Formula & Symmetry & Method & Result & measured \\
\hline
Fe3Co4Ni2Si3 & P-3m1 & DFT (PBE) & mean atomic volume 11 Å3/atom & - \\
ZrTiO4 & Cmmm & DFT (PBE) & volumetric mass density 4.734 g cm⁻³; average nearest-neighbor distance 2.006 Å; length of lattice vector a 6.708 Å; b-axis length 6.779 Å; c-axis length 3.133 Å; average Zr-site bond length (6 nearest neighbors) 2.100 Å & ZrTiO4 (orthorhombic, Pbcn): density = 5.15 g/cm³ (theoretical density from unit cell) \\
HfCrN$_2$ & P-6m2 & DFT-LDA & net magnetization 0.4 μB per atom & - \\
MgBe$_2$As$_2$ & P-3m1 & PET-OMat-S (machine-learned potential) & lowest q = 0 optical phonon frequency ν$_{opt}$ (minus sign if imaginary) 93.21 cm^-1 & - \\